Compound & Case & Method & Remark & Result \\
\hline
α-cristobalite SiO$_2$(101) surface with a single-silanol density of 4.9 nm⁻² & reaction O-Hf(NEt2)3* → O-Hf(NEt2)(NEtCHMe)* + HNEt2 (hydrogen transfer between ligands; following O-H* + Hf(NEt2)4 → O-Hf(NEt2)3* + HNEt2; the grafted Hf is bonded to one O and one OH of the surface), 1.63 nm² cell & r2SCAN+rVV10 & not checked against measurements & activation barrier 1.52 eV \\
Si(100) 2×1 with both atoms of every dimer bearing one H & etch step (*Si)2(*SiH)Si(OH) + H2O(g) + NH3(g) → (*Si)2Si(OH)2 + *SiH2 + NH3(g) (H2O breaking the Si-Si dimer bond, with NH3 as the proton's relay), 1.18 nm² cell & RPBE//r2SCAN+rVV10 & r2SCAN+rVV10 missed its lab check on barriers; a higher saddle may lie on the way; a lower path may exist; the saddle covers only part of the step & energy barrier from the adsorbed state 1.35 eV; transition-state energy relative to the separated reactants 0.91 eV; barrier for the reverse step, starting from the adsorbed products 1.58 eV \\